* CoNi$_{2}$Si$_{6}$ (Immm), (100) slab, 3.8 Å thin film: r²SCAN (remark: doubtful) D(E) averaged from about 0.2 eV below to about 0.2 eV above E$_{F}$ 0.280 states/eV per atom
* rutile vanadium dioxide, (001) slab, 4.2 Å thin film: PBE D(E) averaged from about 0.2 eV below to about 0.2 eV above E$_{F}$ 0.299 states/eV per atom, spin polarisation of the electronic states near the Fermi level 99.45 %, max. atomic spin moment m$_{s}$ 0.899 μ_B
* Fe$_{2}$SeTe (Pmmn), (100) slab, 5.8 Å thin film: PBEsol D(E) averaged from about 0.2 eV below to about 0.2 eV above E$_{F}$ 1.000 states/eV per atom, spin polarisation of the electronic states near the Fermi level -43.97 %, max. atomic spin moment m$_{s}$ 1.593 μ_B
* NiAl (nickel monoaluminide) (R$\bar{3}$m), (10$\bar{1}$0) slab, 6.3 Å thin film: r²SCAN D(E) averaged from about 0.2 eV below to about 0.2 eV above E$_{F}$ 0.596 states/eV per atom
* Na$_{2}$Au (I4/mcm), (100) slab, 14.8 Å thin film: PBE (remark: doubtful) D(E) averaged from about 0.2 eV below to about 0.2 eV above E$_{F}$ 0.324 states/eV per atom
* WMoGe2, (10-10) film, about 8 Å thick, with P for the outermost Ge: r²SCAN D(E) averaged from about 0.2 eV below to about 0.2 eV above E$_{F}$ 0.794 states/eV per atom
* L12 NiAu$_{3}$: PBEsol (remark: doubtful) D(E) averaged from about 0.2 eV below to about 0.2 eV above E$_{F}$ 0.614 states/eV per atom, average electron speed at the Fermi level 5.200 10⁵ m/s
* TiTa$_{2}$Si$_{6}$ (C222): PBE D(E) averaged from about 0.2 eV below to about 0.2 eV above E$_{F}$ 0.236 states/eV per atom
* Ag$_{3}$Sn, slab model of the (100) surface, thickness ~7 Å, Pd replacing the outermost Ag atoms: PBE (remark: doubtful) D(E) averaged from about 0.2 eV below to about 0.2 eV above E$_{F}$ 0.383 states/eV per atom
* anti-NiAs-type niobium nitride, (11$\bar{2}$0) slab, 6.0 Å thin film: vdW-DF-cx D(E) averaged from about 0.2 eV below to about 0.2 eV above E$_{F}$ 0.691 states/eV per atom
* LaAu (Cmcm), (010) surface, 17.0 Å film: r²SCAN D(E) averaged from about 0.2 eV below to about 0.2 eV above E$_{F}$ 0.827 states/eV per atom
* Heusler ScCu2In (Fm-3m), (110) surface, 8.9 Å film: PBE D(E) averaged from about 0.2 eV below to about 0.2 eV above E$_{F}$ 0.572 states/eV per atom
* Nb2CTe (Imm2), (100) surface, 8.0 Å film: PBE D(E) averaged from about 0.2 eV below to about 0.2 eV above E$_{F}$ 0.598 states/eV per atom
* TaNb$_{2}$N$_{3}$ (Amm2), (010) slab, 5.9 Å thin film: PBE D(E) averaged from about 0.2 eV below to about 0.2 eV above E$_{F}$ 0.613 states/eV per atom
* RuNiAl$_{2}$ (P4/mmm), (110) slab, 8.4 Å thin film: PBEsol D(E) averaged from about 0.2 eV below to about 0.2 eV above E$_{F}$ 0.554 states/eV per atom
* Nb (niobium): RPBE D(E) averaged from about 0.2 eV below to about 0.2 eV above E$_{F}$ 1.479 states/eV per atom, average electron speed at the Fermi level 5.730 10⁵ m/s
* NiPt (R$\bar{3}$m), (11$\bar{2}$0) slab, 5.4 Å thin film: LDA D(E) averaged from about 0.2 eV below to about 0.2 eV above E$_{F}$ 1.889 states/eV per atom, spin polarisation of the electronic states near the Fermi level -67.36 %, max. atomic spin moment m$_{s}$ 0.908 μ_B
* YNi$_{2}$B$_{2}$C (yttrium nickel borocarbide) (I4/mmm), (100) slab, 5.3 Å thin film: r²SCAN D(E) averaged from about 0.2 eV below to about 0.2 eV above E$_{F}$ 0.491 states/eV per atom
* delta-AuSn (P6$_{3}$/mmc), (10$\bar{1}$0) slab, 15.3 Å thin film: PBE D(E) averaged from about 0.2 eV below to about 0.2 eV above E$_{F}$ 0.437 states/eV per atom
* HfN (P63/mmc), (10-10) surface, 8.1 Å film: r²SCAN D(E) averaged from about 0.2 eV below to about 0.2 eV above E$_{F}$ 0.322 states/eV per atom
* Cr (chromium), slab model of the (111) surface, thickness ~11 Å, Co replacing the outermost Cr atoms: LDA D(E) averaged from about 0.2 eV below to about 0.2 eV above E$_{F}$ 1.208 states/eV per atom, max. atomic spin moment m$_{s}$ 0.000 μ_B
* PdNi$_{4}$ (C2/m), (100) slab, 7.2 Å thin film: PBEsol D(E) averaged from about 0.2 eV below to about 0.2 eV above E$_{F}$ 1.747 states/eV per atom, spin polarisation of the electronic states near the Fermi level -79.42 %, max. atomic spin moment m$_{s}$ 0.768 μ_B
* WMo (Cmmm), (100) surface, 9.5 Å film: PBEsol D(E) averaged from about 0.2 eV below to about 0.2 eV above E$_{F}$ 1.028 states/eV per atom
* L12 YIn$_{3}$, (111) slab, 7.9 Å thin film: PBEsol (remark: doubtful) D(E) averaged from about 0.2 eV below to about 0.2 eV above E$_{F}$ 0.612 states/eV per atom